DFT results

Within TASK, interstitial H near the Ge(001)/SiO2 interface (Δz = 4.2 Å into Ge from interface 2, 2 Ge bonded in the +1 state, 1 Ge in the -1 state) (remark: one site in one model; shallow levels aren't counted; its depth differs with its charge) is found to have an equilibrium trap charge state with E_F at E_v of Ge of 1 e and a stable defect charge at the n-type limit of the Ge gap (E_F = E_CBM) of -1 e.
interstitial H near the Ge(111)/GeO2 interface (Δz = 2.9 Å into Ge from interface 1, 1 Ge bonded in the +1 state, 1 Ge in the -1 state) was studied in TASK (remark: one site in one model; shallow levels aren't counted), where its equilibrium trap charge state with E_F at E_v of Ge equals 0.00 e and its stable defect charge at the n-type limit of the Ge gap (E_F = E_CBM) equals -1 e.